Compound, Case, Theory, Remark, Result
"amorphous mixed oxide of indium, gallium and zinc in the atomic proportions 2:1:1", "In atom (bonded to 5 O; to 6 O without the defect; 2.20 Å from the defect) at an O vacancy (charge 0; the missing O was bonded to 2 In, 1 Ga and 1 Zn; nearest metals Ga at 1.7 Å, In at 2.0 Å, In at 2.2 Å, Zn at 2.2 Å and Zn at 3.1 Å)", LAK on r²SCAN geometries, "such values missed their lab check, which had only other elements; a learned potential made the glass; it may ionize in a larger cell", indium-115 quadrupolar coupling C_Q -136 MHz
amorphous In2O3, "In atom (bonded to 6 O at 2.09 to 2.31 Å), defect-free, quenched sample 3", HSE06 on r²SCAN geometries, "such values missed their lab check, which had only other elements; a learned potential made the glass", indium-115 quadrupolar coupling C_Q 148 MHz
"amorphous mixed oxide of indium, gallium and zinc in the atomic proportions 4:1:1", "In atom (bonded to 6 O at 2.06 to 2.48 Å), undefected host, quenched structure no. 1", LAK on r²SCAN geometries, "such values missed their lab check, which had only other elements; a learned potential made the glass", indium-115 quadrupolar coupling C_Q 304 MHz
"amorphous mixed oxide of indium, gallium and zinc in the atomic proportions 2:3:1", "In atom (bonded to 6 O at 2.08 to 2.29 Å), undefected host, quenched structure no. 1", r2SCAN, "such values missed their lab check, which had only other elements; a learned potential made the glass", indium-115 quadrupolar coupling C_Q -237 MHz; asymmetry η_Q of the quadrupole coupling tensor 0.76